Calculated properties

We ran rev-vdW-DF2 on solid W(C12H18)(CO)3 (C12H18 has SMILES Cc1c(C)c(C)c(C)c(C)c1C) (molecular crystal, space group Pbca, 8 formula units per primitive cell, hypothetical packing copied from the Cr analogue) (remark: this method missed its lab check on differences between like compounds; this functional's sublimation energies depend on the pseudopotentials) and found that its static sublimation energy (no vibrations) is 132.9 kJ/mol, its sublimation enthalpy at 298 K (estimated as the static energy minus 2RT) is 127.9 kJ/mol, its energy to separate the crystal into unrelaxed molecules is 136.2 kJ/mol and its energy change of a free molecule on relaxing from its shape in the crystal is -3.3 kJ/mol.
We ran r2SCAN+rVV10 on Si(111), with one CH3 on each top Si atom (remark: a thin slab's edges, which may be those of its other face) and found that its valence band maximum relative to the vacuum level is -3.96 eV and its conduction band minimum relative to the vacuum level is -2.72 eV.
We ran transition-state theory on r2SCAN+rVV10 on the reaction O-H* + Ru(dmbd)(CO)3 → O-Ru(CO)3(dmbd·H)* (Ru(dmbd)(CO)3 = tricarbonyl(2,3-dimethylbutadiene)ruthenium) at a full inhibitor layer of (dimethylamino)trimethylsilane (bound by SiMe3(NMe2) + H* → SiC3H9* + C2H7N; 2.8 per nm²) on amorphous SiO₂ surface bearing 4.1 OH groups per nm² (1.45 nm² cell, gas at 10 Pa) (remark: not checked against measurements; a higher saddle may lie on the way; one patch of a glass that a learned potential made; the slab has a lower form; with estimated vibrations) and found that its Arrhenius activation energy of the reaction from the adsorbed state (250 °C) is 3.58 eV, its log10 of the prefactor of the reaction from the adsorbed state in s⁻¹ (250 °C) is 11.1, its log10 of the rate constant of the reaction from the adsorbed state in s⁻¹ (250 °C) is -23.5, its log10 of the reverse rate constant in s⁻¹ (250 °C) is -3.2 and its log10 of the reaction probability per collision (250 °C) is -37.6.
When Hf-site La in 1T-HfS₂ (space group P-3m1, trigonal) (with chemical potentials relative to the elements of 0 eV for La and 0 eV for Hf) is calculated with r2SCAN+rVV10 with HSE06 band edges (remark: not converged with the cell's size; not checked against measurements), the formation energy with Fermi level at valence band top (charge +3) is 0.98 eV.
When the band of the O-H stretch of hydrogen-bonded OH bonded to two Hf (the higher in wavenumber of 2 such; one mode per cell) on amorphous HfO₂ slab bearing 6.7 OH per square nanometer of surface (1.2 nm² cell) is calculated with GGA-PBEsol (remark: such values missed their lab check in r2SCAN+rVV10; one small patch, and a learned potential made the glass), the harmonic wavenumber is 3331 cm-1.
We ran transition-state theory on rev-vdW-DF2//r2SCAN+rVV10 on the etch step CH3F(g) → CH3 (on 1 O) + F (on 1 Sn) (CH3F breaking its C-F bond) on SnO₂(110) (rutile, P4_2/mnm, clean surface) (1.29 nm² cell) (remark: not checked against measurements; sensitive to the slab's thickness) and found that its log10 of the rate of crossing the barrier in s⁻¹ (from the gas at 1 Torr, per free site, 250 °C) is -4.6, its log10 of the rate of crossing the barrier in s⁻¹ (from the gas at 1 Torr, per free site, 600 °C) is -1.7, its log10 of the rate constant of crossing the barrier in s⁻¹ (from the adsorbed state, 25 °C) is -11.4, its log10 of the rate constant of crossing the barrier in s⁻¹ (from the adsorbed state, 250 °C) is -1.5 and its log10 of the rate constant of crossing the barrier in s⁻¹ (from the adsorbed state, 600 °C) is 3.8.
When the Re self-interstitial in orthorhombic Al₆Re (space group Cmcm, orthorhombic) (Re-Al dumbbell on Al's site, lowest such form found) is calculated with r2SCAN + dilute-defect thermodynamics (remark: not checked against measurements), the effective (Arrhenius) formation energy at 300 °C (stoichiometric crystal) is 2.83 eV, the effective (Arrhenius) formation energy at 300 °C (0.2 at.% excess Al) is 3.90 eV and the effective (Arrhenius) formation energy at 300 °C (0.2 at.% excess Re) is 1.17 eV.
We ran ωB97X-D3(BJ) on the gas-phase protolysis Rh(CH2CHCH2)3 + HN(CH3)2 → Rh(CH2CHCH2)2(N(CH3)2) + CH3CHCH2 and found that its reaction entropy at 298 K and 1 bar is 18.0 J/(mol K) and its zero-point contribution to the reaction enthalpy is -6.2 kJ/mol.
When SiH₂N(CH₃)₂* → N(CH₃)₂* + SiH₂* on Mo(110) is calculated with optB88-vdW//rev-vdW-DF2 (remark: not checked against measurements), the reaction energy (each species adsorbed separately) is -0.25 eV.
We ran DD-RSH-CAM on an interstitial O atom in wurtzite AlN (space group P6₃mc, hexagonal) (remark: a lower state may be missing; this method missed its lab check on levels) and found that its emission width at 300 K (electron capture at charge +1) is 0.84 eV.
We ran r²SCAN on a Ga atom (bonded to 4 O; 2.44 Å from the defect) at an O vacancy holding one H (charge -1; as H on metal; the missing O was bonded to 2 In and 2 Ga; nearest metals In at 1.5 Å, Zn at 1.7 Å, In at 2.3 Å, Ga at 2.8 Å and Ga at 3.7 Å) in amorphous In-Ga-Zn-O (In:Ga:Zn = 4:2:3) (remark: such values missed their lab check; a learned potential made the glass; metals trap two of the electrons, and in HSE06 such forms are almost never as stable as charge +1) and found that its quadrupole coupling C_Q of ⁷¹Ga is 19.6 MHz and its field-gradient asymmetry η is 0.25.
When the (2 -1 1) free surface of cubic NiAl (space group Pm-3m, cubic) (unreconstructed, vicinal to Al-ended (100), third lowest-energy edge termination in PBEsol at midway chemical potentials, whose least coordinated atom is Al with 4 neighbours, with 1 more Al atom per period than the crystal and its terraces would have) is calculated with LDA on rescaled PBEsol geometries (remark: not checked against measurements), the surface energy (chemical potentials midway between the pure elements' limits) is 2.95 J/m².
We ran rev-vdW-DF2//r2SCAN+rVV10 on the reaction O-H* + Hf(NMe2)4 → O-Hf(NMe2)3* + HNMe2 (Hf(NMe2)4 = tetrakis(dimethylamido)hafnium) on hydroxylated m-ZrO₂(-111) with 4.5 bridging OH/nm² (1.33 nm² cell) (remark: r2SCAN+rVV10 missed its lab check on barriers) and found that its transition-state energy (relative to the separated reactants) is -1.88 eV.
When a C atom (in C3H9Si; bonded to 3 H and Si; one of 3 alike) of the adsorbed product of the step SiMe3(NMe2) → SiMe3* + NMe2* on (2×2)-O/Ru(0001) (0.25 ML, hcp hollow) (coverage 0.99 per nm²) is calculated with RPBE ΔSCF on r2SCAN+rVV10 geometries (remark: its lab check passed, but had no case like this; the product may have lower forms; the hole is probably overscreened in this small cell), the core-level C 1s binding energy (from the Fermi level, calibrated to one measured line) is 284.22 eV.
We ran r2SCAN+rVV10 on tetragonal (P42/nmc) Hf0.5Zr0.5O2 with Al on 6.25% of the cation sites and compensating vacancies on 1.56% of the O sites (clamped to the polar phase's (111) plane at 0% biaxial strain, in its own lowest orientation, one quasi-random Hf15Zr15Al2O63 cell) (remark: the tetragonal cell is distorted, and is tetragonal only on average) and found that its effective coordination number of O is 3.1 and its mean bond length of O is 2.108 Å.
When an O atom (bonded to 1 Ga and 2 Zn; to 1 Ga and 3 Zn without the defect; 2.83 Å from the defect) at an O vacancy holding two H (charge 0; as two H on metals; the missing O was bonded to 1 In, 1 Ga and 2 Zn; nearest metals Zn at 2.0 Å, Zn at 2.0 Å, Ga at 2.5 Å, In at 2.8 Å and Zn at 3.1 Å) in amorphous In-Ga-Zn-O (In:Ga:Zn = 2:1:2) is calculated with r²SCAN (remark: such values missed their lab check; a learned potential made the glass; includes a lasting rearrangement of the glass; the sign means little, as η is near 1), the quadrupole coupling C_Q of ¹⁷O is -4.86 MHz and the field-gradient asymmetry η is 0.96.
We ran r2SCAN+rVV10 on an antiparallel bilayer of CdI2-type PbCl2 on InSe with its upper layer shifted 5/6 of the cell's long diagonal from AbbA AcB stacking (sites lettered from the bottom, anions in capitals, strained to a common lattice, AbbA BaC is at 1/3) (remark: not checked against measurements) and found that its energy relative to AbbA BaC stacking is 53.35 meV per unit cell, its interlayer spacing between the facing atomic planes is 3.475 Å and its electrostatic potential step (vacuum above minus below) is 36.5 mV.
When a Ga atom (bonded to 4 O; 3.31 Å from the defect) at an O vacancy holding one H (charge -1; as H on metal; the missing O was bonded to 2 In and 1 Ga; nearest metals In at 1.4 Å, In at 1.8 Å, Ga at 2.3 Å, Zn at 3.4 Å and Zn at 3.4 Å) in amorphous In-Ga-Zn-O (In:Ga:Zn = 1:3:2) is calculated with LAK on r2SCAN geometries (remark: such values missed their lab check; a learned potential made the glass; metals trap two of the electrons, and in HSE06 such forms are almost never as stable as charge +1), the quadrupole coupling C_Q of ⁷¹Ga is 17.7 MHz.
We ran r2SCAN+rVV10 on SiH2Cl2 adsorbed on Si₀.₅Ge₀.₅(100)-(2×1) with the dangling bond of each dimer atom saturated by one H (1.22 nm² cell) (remark: one random arrangement of the alloy) and found that its shortest distance from the molecule's Si to the surface's H is 2.95 Å.
When an O atom (bonded to 3 In and 1 Ga; to 2 In, 1 Ga and 1 Zn without the defect; 3.77 Å from the defect) at an O vacancy holding two H (charge +2; as one H on metal and a hydroxyl; the missing O was bonded to 1 In, 1 Ga and 1 Zn; nearest metals Ga at 1.8 Å, Zn at 2.1 Å, In at 2.1 Å, Ga at 3.0 Å and Zn at 3.6 Å) in amorphous In-Ga-Zn-O (In:Ga:Zn = 2:1:1) is calculated with HSE06 on r2SCAN geometries (remark: such values missed their lab check; a learned potential made the glass; includes a lasting rearrangement of the glass), the quadrupole coupling C_Q of ¹⁷O is 5.26 MHz.
We ran PBEsol (partly with r2SCAN force constants) + T-matrix and Boltzmann transport on P-site F in zinc blende BP (neutral, F relaxed off the site) (remark: the same calculation in r2SCAN missed its lab check; from a small supercell, whose images affect the defect strongly) and found that its threshold defect concentration (lowering the lattice thermal conductivity at 300 K by 10%) is 1.4e+18 cm⁻³ and its threshold defect concentration (lowering the lattice thermal conductivity at 300 K by 50%) is 2.4e+19 cm⁻³.
When the reactant-side complex (gas-phase protolysis, SiHCl₃ + HN(CH₃)₂ → SiCl₃N(CH₃)₂ + H₂) (singlet) is calculated with ωB97X-D3(BJ), the entropy at 298 K and 1 bar relative to the separated reactants is -165.4 J/(mol K) and the total Hirshfeld charge on the first reactant's atoms is -0.25 e.
When B at the Σ11 (113)[1-10] symmetric tilt grain boundary in fcc Ir (one solute atom per 0.86 nm²) is calculated with RPBE (remark: only its sign in r2SCAN was checked against measurements), the Rice-Wang change in the work of separation per solute atom (negative if embrittling) (solute at its most stable site on either fracture surface) is -0.74 eV.
When an In atom (neighbours O at 2.02, 2.12, 2.12, 2.20 and 2.43 Å; nearest metal In at 3.02 Å; 5.57 Å from the defect) at an O vacancy holding one H (charge 0; as H on metal; the missing O was bonded to 1 In, 1 Ga and 1 Zn; nearest metals Zn at 1.4 Å, Ga at 2.0 Å, In at 3.0 Å, In at 3.2 Å and Ga at 3.3 Å) in amorphous InGaZnO4 (cooled at 270 K/ps) is calculated with HSE06 on r2SCAN geometries (remark: a learned potential made the glass; it may ionize in a larger cell; this form is never the stable one in HSE06), the net s spin on the atom (in its PAW sphere) is 0.002 electrons, the net p spin on the atom (in its PAW sphere) is 0.001 electrons and the net d spin on the atom (in its PAW sphere) is 0.000 electrons.